Simulation summary

| Crystal | System | Theory | Remark | Adsorption energy difference from the bare surface (positive if weaker) [eV] |
|---|---|---|---|---|
| H adatom on Ru(101̄5) with 1.8 1,3-cyclohexadiene molecules per nm² preadsorbed | 1.69 nm² cell, chd: 1,3-cyclohexadiene | RPBE//rev-vdW-DF2 | the same calculation in rev-vdW-DF2 missed its lab check on clean surfaces; the clean surface's cell may differ in width | 0.03 |
| CH3O adsorbed on Mo(110) precovered with 1.1 PhMe per nm² | slab cell with a surface area of 1.75 nm² | optB88-vdW//rev-vdW-DF2 | the same calculation in rev-vdW-DF2 missed its lab check on clean surfaces; the clean surface's cell may differ in width | 0.06 |
| adsorbed hydrogen atom on a rhodium (211) surface already bearing 2.2 acetylacetonate groups per square nanometer | 1.78 nm² cell, acac: acetylacetonate | optB88-vdW//rev-vdW-DF2 | the same calculation in rev-vdW-DF2 missed its lab check on clean surfaces; the clean surface's cell may differ in width | 0.16 |